orthorhombic Fe-Co-Pt-Ni compound Fe3CoPt4Ni4 (Pmm2) | PET-OMat-S (machine-learned potential) (remark: without LO-TO splitting) | highest-frequency Γ mode without LO–TO splitting: 250 1/cm
SnW3Se8 (Imm2) | rev-vdW-DF2 | formation enthalpy: -0.30 eV/atom
tetragonal Pb5 S2 Se1 Te2 (I4mm), +3% biaxial strain in the (110) plane, other dimensions held | AK13 | directionally averaged hole effective mass (harmonic mean): 0.338 m0
monoclinic Cd6 S4 Se1 Te1 (Cm) | r2SCAN50 | calculated E_gap: 3.49 eV
monoclinic Ti-Co compound TiCo5 (Cm), +1.5% biaxial strain in the (010) plane | DFT (PBEsol) | volume per atom: 11.1 A^3/atom
tetragonal Co-Pd-Fe compound Co2PdFe4 (I4mm) | EAM (force field) | volume per atom: 11.9 A^3/atom
Mg2Si3 (Pnnm) | DFT-LDA | volume per atom: 18.5 A^3/atom
tetragonal Cu2 Ge1 Te4 Zn1 (I-4) | PET-OMAD-S (machine-learned potential) | volume per atom: 26.8 A^3/atom